Simulation summary

Calculations on Zr₃SeS₅ (Pnma) with r2SCAN+rVV10 yield a modulus of rigidity (G) of 26 GPa and a Young's modulus (Y) of 65 GPa.
With HSE06, we obtain for Zn₃Al₂Ge₃P₈ (P4̄) a computed E_gap of 1.94 eV.
With r2SCAN+rVV10, we obtain for Zn₄Sb₃Te (I4̄2m) a volume per atom of 27.4 Å³ per atom.
With HSE06, we obtain for Cs₂MgGeTe₄ (C2) a computed lowest direct bandgap of 2.12 eV and a computed band gap with SOC of 1.94 eV.